Calculated properties

r2SCAN+rVV10 run on CsYHgI6 (C2) finished: heat of formation = -1.2 eV atom⁻¹
DFT (r2SCAN) run on tetragonal Mg4SnSb (No. 123) finished: heat of formation = -0.2 eV atom⁻¹
r2SCAN+rVV10 run on orthorhombic FrAgUSe3 (No. 63) finished: heat of formation = -1.3 eV atom⁻¹
DFT (r2SCAN) run on triclinic RbSbF5 (No. 1) finished: heat of formation = -2.7 eV atom⁻¹
DFT (r2SCAN) run on orthorhombic YPd2Bi (No. 59) finished: heat of formation = -0.8 eV atom⁻¹
DFT (r2SCAN) run on orthorhombic RbMgAlH6 (No. 74) finished: heat of formation = -0.3 eV atom⁻¹
DFT (r2SCAN) run on orthorhombic CrNiRhIr (No. 25) finished: heat of formation = -0.1 eV atom⁻¹
r2SCAN+rVV10 run on triclinic Rb2SnTe2Se (No. 2) finished: heat of formation = -0.9 eV atom⁻¹
r2SCAN+U run on orthorhombic Bi2FeF11 (No. 72) finished: heat of formation = -2.2 eV atom⁻¹
DFT (r2SCAN) run on trigonal K2FeS2F (No. 164) finished: heat of formation = -1.5 eV atom⁻¹
r2SCAN+U run on rhombohedral Rb2Cu3NiF12 (No. 166) finished: heat of formation = -2.2 eV atom⁻¹
DFT (r2SCAN) run on Y2MgCu3 (P-3m1) finished: heat of formation = -0.2 eV atom⁻¹
DFT (r2SCAN) run on tetragonal ScMnCoC2 (No. 119) finished: heat of formation = -0.1 eV atom⁻¹
DFT (r2SCAN) run on tetragonal Y2Ir4ZnGe3 (No. 115) finished: heat of formation = -0.8 eV atom⁻¹
DFT (r2SCAN) run on Hf3Ru4P4 (Immm) finished: heat of formation = -1.0 eV atom⁻¹
r2SCAN+U run on tetragonal Rb3UF8 (No. 139) finished: heat of formation = -3.5 eV atom⁻¹
r2SCAN+U run on Y2NiMnO6 (C2/m) finished: heat of formation = -2.8 eV atom⁻¹
r2SCAN+rVV10 run on Ir(SH)Se (P3m1) finished: heat of formation = -0.3 eV atom⁻¹
DFT (r2SCAN) run on YCu2S3 (C2/m) finished: heat of formation = -1.1 eV atom⁻¹
DFT (r2SCAN) run on tetragonal HfZrTi2As2 (No. 107) finished: heat of formation = -1.0 eV atom⁻¹
DFT (r2SCAN) run on orthorhombic V2WCr3 (No. 65) finished: heat of formation = 0.1 eV atom⁻¹
DFT (r2SCAN) run on Sc4RhCu2Ga (R-3m) finished: heat of formation = -0.6 eV atom⁻¹
r2SCAN+rVV10 run on monoclinic BaYGaS4 (No. 11) finished: heat of formation = -1.9 eV atom⁻¹
r2SCAN+rVV10 run on monoclinic Fr4KP4 (No. 8) finished: heat of formation = -0.5 eV atom⁻¹
DFT (r2SCAN) run on orthorhombic NdRhGe (No. 62) finished: heat of formation = -1.0 eV atom⁻¹
DFT (r2SCAN) run on LaScPd2Si2 (P-3m1) finished: heat of formation = -1.0 eV atom⁻¹
r2SCAN+U run on RbNiPO4 (R-3) finished: heat of formation = -2.2 eV atom⁻¹
DFT (r2SCAN) run on NbNi5Zn2 (I4/mmm) finished: heat of formation = -0.3 eV atom⁻¹
DFT (r2SCAN) run on orthorhombic CsBiMgF6 (No. 74) finished: heat of formation = -3.1 eV atom⁻¹
DFT (r2SCAN) run on orthorhombic HfCrGe (No. 62) finished: heat of formation = -0.5 eV atom⁻¹
r2SCAN+U+rVV10 run on K3Fe2Br8 (P-1) finished: heat of formation = -1.3 eV atom⁻¹
DFT (r2SCAN) run on tetragonal Ir2TiGa (No. 139) finished: heat of formation = -0.9 eV atom⁻¹